crystal & symmetry & system & functional & remark & result \\
\hline
ThRhGe & Cmcm & - & DFT (r2SCAN) & - & E_f -0.98 eV/atom \\
Cu2LiP2Y & P-3m1, no. 164 & - & DFT (r2SCAN) & - & atomic volume 14.9 Å^3/atom \\
CeNa2O3 & C2/m, no. 12 & - & DFT (r2SCAN) & - & atomic volume 14.2 Å^3/atom \\
B2 TiOs & Pm-3m & (111) surface & DFT (PBE) & - & γ_surf 3.23 J m⁻² \\
C7Y3Zr5 & Pmmm, no. 47 & - & DFT (r2SCAN) & - & E_f -0.74 eV/atom \\
TaOF3 & Cmcm & - & evGW0 & - & computed electronic band gap 6.30 eV \\
Cl/Si(111) at −1.5% strain & - & - & VASP (PBE) & - & reaction energy for surface grafting -0.556 eV per site; IE 5.56 eV; electron affinity (EA) 5.12 eV \\
MoSe2, doped with 10^20.6 cm⁻³ Nb, grown at 1100 °C with anion share 0.8 & - & - & our DFT code (r2SCAN) & - & log₁₀(p/cm⁻³) 20.60; acceptor level above the valence band maximum 0.0840 eV; log10 of the solubility limit in cm⁻³ 21.01; dopant chemical potential relative to saturation -0.277 eV \\
Cl2OPo & P21/m, no. 11 & - & r2SCAN+rVV10 & - & atomic volume 24.7 Å^3/atom \\
Al36Ga10B2N48:S at a strain of −1% & - & - & HSE (32% exact exchange) & - & energy referenced to the fully relaxed bulk binaries 92 meV per cation \\
PbTeI2 & P21/m & - & r2SCAN+rVV10 & - & total magnetic moment per atom 0.00 μB/atom \\
Hf2HgS6Ti & R-3, no. 148 & (0001) slab & r2SCAN+rVV10 & - & γ_surf 0.08 J m⁻² \\
Sr4CuGaSi2 & Amm2 & - & r2SCAN+rVV10 & - & largest site-resolved magnetic moment 0.04 μB; net magnetization 0.04 T; Fermi-level spin polarization magnitude 29 % \\
CN|Si3|Br at +2% strain with 20×10¹² electrons per cm² & - & - & VASP (PBE, rigid bands) & - & gate voltage Vg -1.72 V; gate-stack CET 1.76 nm \\
Ruddlesden-Popper Ba2O4Zr & I4/mmm, no. 139 & - & DFT (r2SCAN) & - & E_f -3.38 eV/atom \\
AlO4Ta & C2/m, no. 12 & - & DFT (r2SCAN) & - & E_f -3.21 eV/atom \\
ReAl12 & Im-3 & (110) surface & DFT (r2SCAN) & - & γ_surf 1.17 J m⁻² \\
CuGe3Nd2Rh2 & Amm2, no. 38 & - & DFT (r2SCAN) & 4f levels left out & computed electronic band gap 0.00 eV \\
BN: monolayer hexagonal BN with 3 C and 1 O added, and 3 B removed, structure 9f48e4 & - & - & our DFT code (PBEsol) & - & E − E_start -1.05 eV \\
B3IrS3 & R3m, no. 160 & - & DFT (r2SCAN) & - & E_f -0.35 eV/atom \\
CuAlS2 with 10% CuGaS2, doped with 10^20.5 cm⁻³ Zn, grown at 950 °C with anion share 1 and copper share 1 & - & - & VASP (PBEsol with hybrid band edges) & - & log10 of the solubility limit in cm⁻³ 21.09; dopant chemical potential relative to saturation -0.149 eV \\
MgNi2 & P63/mmc, no. 194 & - & DFT (r2SCAN) & - & computed electronic band gap 0.00 eV \\
Na2PO3 & C2/m & - & DFT (r2SCAN) & - & total magnetic moment per atom 0.00 μB/atom \\
oxygen defect in Al24Ga24N48 & - & - & HSE (32% exact exchange) & - & energy referenced to the fully relaxed bulk binaries 11 meV per cation \\